Simulation summary

Calculations on monoclinic Sr2YAgS4 [No. 10] (on the lattice of Sr2YAgSe4) with DFT-r2SCAN yield a mean distance to the nearest neighbour of 2.924 Å and a mean distance from the S site to its 6 nearest neighbours of 3.016 Å.
Calculations on L21 MnCo2Al with DFT-HSE06 (remark: doubtful) yield a lowest optical phonon at the zone centre (negative if imaginary) of 181.7 cm⁻¹.
With DFT-HSE06, we obtain for trigonal GeSi2 [No. 164] (+3% biaxial strain in the (0001) plane) a theoretical band gap of 0.96 eV.
With DFT (LDA), we obtain for cubic SrMg2Y [No. 225] a volume of 29.1 Å³/atom.
With r²SCAN+rVV10, we obtain for orthorhombic Sr2TiO4 [No. 55] an electron effective mass of 1.73 m_e.
Calculations on monoclinic Mo3Cu [No. 10] (on the lattice of Mo3Ag) with DFT-r2SCAN yield a theoretical band gap of 0.00 eV.
With HSE06+D3, we obtain for trigonal Mg2Al2S2Se3 [No. 164] a lowest optical phonon at the zone centre (negative if imaginary) of 37.25 cm⁻¹.
Calculations on tetragonal NbMoN [No. 129] (+2% biaxial strain in the (001) plane, other dimensions held) with vdW-DF3-opt2 yield a density of states within about 0.2 eV of the Fermi level of 0.341 states/eV per atom, an energy relative to the unstrained cell of 21.53 meV/atom and a mean in-plane stress, positive in tension of 13.46 GPa.
With DFT-PBEsol, we obtain for rhombohedral Au3AgZn4 [No. 166] (at 10 GPa) a volume of 14.3 Å³/atom.
Calculations on tetragonal Nb7Pt [No. 123] with SG4 yield an elastic constant C44 of 70.76 GPa, a Poisson's ratio (Hill average) of 0.336, a longitudinal speed of sound in a polycrystal of 5.447 km/s, a transverse speed of sound in a polycrystal of 2.709 km/s and an elastic Debye temperature of 351.1 K.
With DFT-r2SCAN, we obtain for orthorhombic CrNi2 [No. 71] (on the lattice of MoNi2) a density of states within about 0.2 eV of the Fermi level of 1.002 states/eV per atom and a mean Fermi velocity of 2.659 10⁵ m/s.
With DFT-HSE06, we obtain for rhombohedral Ga2Al5As5Sb2 [No. 160] a theoretical smallest direct gap of 1.125 eV and a hole mass (harmonic mean over directions) of 0.213 m_e.